DFT results

| Formula | Space group | Method | Field gradient Vzz (Sc) [×10²¹ V/m²] | Field gradient's asymmetry (Sc) | Quadrupole coupling size (Sc) [MHz] | Highest NQR line (Sc) [MHz] | Field gradient Vzz (Rh) [×10²¹ V/m²] | Field gradient's asymmetry (Rh) |
|---|---|---|---|---|---|---|---|---|
| Sc3RhPt2Ga3 | P-62m | r2SCAN | 1.54 | 0.75 | 8.18 | 1.65 | 8.87 | 0.00 |